PBEsol on HSE06 geometries predicts that the (Ga_{Zr}–Nb_{Zr}) defect complex in monoclinic ZrO₂ (P2₁/c, monoclinic) (charge -1, spin 1/2, about C1 symmetry, nucleus: Ga with 5 O at 1.93 to 2.09 Å, part of the defect, 3.15 Å from the atom with the most spin) has a net unpaired spin inside the atomic Voronoi polyhedron of 0.010 electrons. PBEsol ΔSCF on r2SCAN+rVV10 geometries predicts that a C atom (in C8H11O2Si; bonded to H and 2 C; one of 5 alike) of reacted SiPh(OMe)3 (split into C8H11O2Si (on O) and CH3O (on Si)) on dehydrated amorphous SiO₂ with strained, exposed Si sites and 1.4 free OH/nm² (coverage 0.69 per nm²) (remark: not checked against measurements; one small patch, and a learned potential made the glass; the surface is metastable, as it has a lower form; other products may be lower) has a core-level C 1s binding-energy shift (relative to C bonded to H and 2 C in gaseous SiPh(OMe)3, a mean over 5 such atoms) of -0.62 eV. DFT (r2SCAN) gives V₂AlC (P6₃/mmc, hexagonal) (MAX-phase structure) a length of lattice vector a of 2.885 Å and a cell parameter along the c axis of 13.115 Å. Measurements on V2AlC (P63/mmc) find a = 2.914, c = 13.19 Å (211 MAX phase). ωB97M-V/SMD//B3LYP-D4 gives the tin silicate model compound Si(OH)₃-OSn(OH)₃ undergoing neutral Si–O hydrolysis in aqueous medium (3 further explicit waters, in pure water, associative path) (remark: this method missed its lab check; includes the metal's uptake of water; the metal may hold too few waters; forms with a further bridge, which can be much lower, were left out) a ΔG of the first intermediate (adduct) vs. separated reactants at 25 °C of 16.9 kJ mol⁻¹, a relative free energy of the second transition structure (H transfer) at 25 °C, with the sum of the isolated reactants set to zero of 17.6 kJ mol⁻¹, a free energy of intermediate 2 (an adduct) with respect to the isolated reactants at 25 °C of -0.7 kJ mol⁻¹ and a free energy of the third transition state (Si-O bond breaking) with respect to the isolated reactants at 25 °C of 8.9 kJ mol⁻¹.